DFT results

La2IrInC (#123)
functional: DFT (r2SCAN)
shortest Ir–C distance: 1.94 Å
shortest La–C distance: 2.75 Å
shortest La–In distance: 3.37 Å

U4Tc7Ge6 (#229)
functional: DFT (r2SCAN)
shortest Tc–Ge distance: 2.58 Å
shortest U–Tc distance: 2.94 Å

CrRh4CuIn2 (#123)
functional: DFT (r2SCAN)
shortest Cr–Rh distance: 2.68 Å
shortest Rh–In distance: 2.68 Å
shortest Rh–Cu distance: 2.69 Å

Ti6IrAl (Amm2)
functional: DFT (r2SCAN)
shortest Ti–Ir distance: 2.71 Å
shortest Ti–Ti bond length: 2.72 Å
shortest Ti–Al distance: 2.75 Å

C10H14F6N2O4V2 (#2)
functional: r2SCAN+rVV10
shortest H–O distance: 0.99 Å
shortest N–H distance: 1.04 Å
shortest H–C distance: 1.08 Å
shortest C–C bond length: 1.38 Å
shortest H–F distance: 1.59 Å
shortest V–O distance: 1.61 Å

PmAgCr2O8 (#119)
functional: DFT (r2SCAN)
shortest Cr–O distance: 1.64 Å
shortest Pm–O distance: 2.38 Å
shortest Ag–O distance: 2.41 Å

Nb4V3Rh (P4/mmm)
functional: DFT (r2SCAN)
shortest Nb–V distance: 2.72 Å
shortest Nb–Rh distance: 2.75 Å

BiMgF6 (P-31c)
functional: DFT (r2SCAN)
shortest Mg–F distance: 1.99 Å
shortest Bi–F distance: 2.14 Å

Mg14CuGa (#187)
functional: DFT (r2SCAN)
shortest Mg–Cu distance: 3.01 Å
shortest Mg–Mg bond length: 3.03 Å
shortest Mg–Ga distance: 3.09 Å

SrPd3B (Pm-3m)
functional: DFT (r2SCAN)
shortest Pd–B distance: 2.18 Å
shortest Sr–Pd distance: 3.08 Å

MnIr3 (#47)
functional: DFT (r2SCAN)
shortest Ir–Ir bond length: 2.69 Å
shortest Mn–Ir distance: 2.69 Å

LiLaZr2N4 (Cmcm)
functional: DFT (r2SCAN)
shortest Li–N distance: 1.91 Å
shortest Zr–N distance: 2.16 Å
shortest La–N distance: 2.47 Å

NaSrAuSe2 (#13)
functional: r2SCAN+rVV10
shortest Au–Se distance: 2.43 Å
shortest Na–Se distance: 2.93 Å
shortest Sr–Se distance: 3.11 Å

Ni5Pt6Sn (Immm)
functional: DFT (r2SCAN)
shortest Ni–Pt distance: 2.58 Å
shortest Pt–Sn distance: 2.72 Å

LiBaLaSe3 (Cmcm)
functional: r2SCAN+rVV10
shortest Li–Se distance: 2.53 Å
shortest La–Se distance: 2.98 Å
shortest Ba–Se distance: 3.28 Å

Ca2CoTe4O10Cl2 (#2)
functional: r2SCAN+U
shortest Te–O distance: 1.84 Å
shortest Co–O distance: 2.02 Å
shortest Ca–O distance: 2.28 Å
shortest Co–Cl distance: 2.54 Å

Sc3PdPt2 (#123)
functional: DFT (r2SCAN)
shortest Sc–Pt distance: 2.83 Å
shortest Sc–Pd distance: 2.86 Å

KFeAuI5 (#15)
functional: r2SCAN+U+rVV10
shortest Fe–I distance: 2.54 Å
shortest Au–I distance: 2.61 Å
shortest K–I distance: 3.50 Å

La2Ni4Al3 (Cmce)
functional: DFT (r2SCAN)
shortest Ni–Al distance: 2.46 Å
shortest La–Ni distance: 2.66 Å

NaAgNpS3 (#11)
functional: DFT (r2SCAN)
shortest Ag–S distance: 2.50 Å
shortest Np–S distance: 2.62 Å
shortest Na–S distance: 2.80 Å

Mg2CdIO6 (#146)
functional: DFT (r2SCAN)
shortest I–O distance: 1.97 Å
shortest Mg–O distance: 2.04 Å
shortest Cd–O distance: 2.23 Å

Tl4AcNp3O12 (#12)
functional: r2SCAN+U
shortest Np–O distance: 1.94 Å
shortest Ac–O distance: 2.43 Å
shortest Tl–O distance: 3.08 Å

PdPt3Zn (#11)
functional: DFT (r2SCAN)
shortest Pt–Zn distance: 2.63 Å
shortest Pd–Pt distance: 2.74 Å

Sc2FeAgC (#123)
functional: DFT (r2SCAN)
shortest Fe–C distance: 1.85 Å
shortest Sc–C distance: 2.30 Å
shortest Sc–Ag distance: 2.96 Å